ZrNbAl4 [P6/mmm]
functional: HISS+SOC
atomic volume: 16.9 Å³ per atom

AsMn$_2$PSe$_8$ [P$\bar{1}$]
functional: vdW-DF-cx
remark: doubtful: it includes the strain energy of another functional's geometry
heat of formation: -0.25 eV atom⁻¹